Crystal	Symmetry	Functional	Result
Ge3Te2Se	P-3m1, #164	r2SCAN+rVV10	calculated energy gap 0.1 eV
Ba4La2Cu5TaO14	P4/mbm, #127	r²SCAN	density ρ 6.90 g/cm3; signed distance to the hull of all other phases (positive above) 0 meV/atom; E_coh 5.60 eV atom⁻¹; density of states at the Fermi level 0.11 per eV per atom
ordered InAs0.25P0.75(310)	P-43m, #215	r2SCAN+rVV10	surface energy per unit area 1.0 J/m²
Co3SeS5	P21	r²SCAN	heat of formation -0.4 eV atom⁻¹